DFT results

When (0001)-oriented wurtzite Al0.75Y0.25N between short-circuited nitrogen-terminated HfN(111) electrodes (8 cation planes thick, ordered alloy with zigzag chains of the rarer cation, rock-salt HfN strained to fit the film, abrupt single-domain model, at the interface that the polarization points toward) is calculated with r2SCAN+rVV10 (remark: not checked against measurements; an electrode reconstructed), the number of contacts from film Al to electrode N, normalized by interface area is 8.1 per nm², the shortest contact distance between film Al and electrode N atoms is 1.92 Å, the average length of interfacial contacts between Al atoms of the film and N atoms of the electrode is 1.94 Å, the number of contacts from film Y to electrode N, normalized by interface area is 2.7 per nm², the shortest contact distance between film Y and electrode N atoms is 2.25 Å and the average length of interfacial contacts between Y atoms of the film and N atoms of the electrode is 2.25 Å.